Computed values

At the DFT-LDA level, PbHfS<sub>3</sub> [R3c, rhombohedral] (under biaxial strain of -2.4% in the (0001) plane, other dimensions fixed) shows a calculated lowest direct band-gap energy E<sub>dir</sub> of 1.166 eV.
At the GAM level, WRu<sub>3</sub> [Imm2, orthorhombic] (uniaxially strained by -4.5% along [001], zero transverse strain) shows a DOS near E<sub>F</sub> (about ±0.2 eV) of 0.807 states/eV per atom and an avg. Fermi velocity v<sub>F</sub> of 4.560 10⁵ m/s.
At the MS1 level, Na<sub>4</sub>MgSi<sub>2</sub>Se<sub>6</sub> [C2, monoclinic] (uniaxially strained by -3% along [100], zero transverse strain) shows a CBM effective mass of 0.75 mₑ.
At the MACE-MPA-0 (machine-learned potential) level, FeRuPt<sub>4</sub>Ni<sub>4</sub> [P4mm, tetragonal] (ε<sub>biax</sub> = -0.75% in the (110) plane) shows a strain energy E<sub>s</sub> of 1.390 meV atom⁻¹ and an avg. in-plane stress (+ = tension) of -2.250 GPa.
According to r2SCAN+D3(BJ), niobium disulphide [R3m, rhombohedral] has an average volume per atom of 19.1 A^3/atom.
At the r2SCAN+D3(BJ)-ATM level, Sc<sub>5</sub>SeO<sub>4</sub> [R-3m, rhombohedral] shows a ΔH<sub>f</sub> of -2.81 eV/atom.
At the AM05 level, Ti<sub>2</sub>NbVO<sub>8</sub> [P2/m, monoclinic] shows a magnetic moment of 0.17 μB per atom.
According to r2SCAN meta-GGA, MnPt<sub>4</sub>Ni<sub>3</sub> [I4/mmm, tetragonal] (remark: doubtful) has an average volume per atom of 13.5 A^3/atom.
At the rVV10 level, C8H7Cl4N2O2 [P21/m] (at 4.5 GPa) (remark: without LO-TO splitting) shows a highest Γ-point phonon frequency of 3438 cm⁻¹.
At the DFT (PBEsol) level, KAlTe<sub>2</sub> [P4<sub>2</sub>/m, tetragonal] (ε<sub>biax</sub> = +1.5% in the (001) plane) shows a calculated band gap E<sub>g</sub> of 1.85 eV.
Experimentally, CuAlTe2 (I-42d) has a band gap of 2.06 eV. According to DFT-LDA, copper aluminum telluride [Pm, monoclinic] has a calculated band gap E<sub>g</sub> of 0.56 eV.
At the DFT-LDA level, AlP [P63/mmc] shows a lowest ω<sub>opt</sub>(Γ) (< 0 if imaginary) of -259.6 cm⁻¹.
At the r2SCAN+rVV10 level, Bi<sub>3</sub>AsS<sub>3</sub>Te<sub>3</sub> [Pm, monoclinic] shows a CBM effective mass of 0.33 mₑ.
According to SCAN+rVV10, Ti<sub>8</sub>Pt [I4/mmm, tetragonal] (remark: doubtful: it includes the strain energy of another functional's geometry) has a ΔH<sub>f</sub> of -0.25 eV/atom.
According to SevenNet-0 (machine-learned potential), Ca<sub>2</sub>Co<sub>3</sub>Zn [R-3m, rhombohedral] has a ΔH<sub>f</sub> of 0.01 eV/atom.
According to r2SCAN meta-GGA, Sr<sub>2</sub>HfPtO<sub>6</sub> [C2/m, monoclinic] (remark: doubtful) has a CBM effective mass of 0.48 mₑ.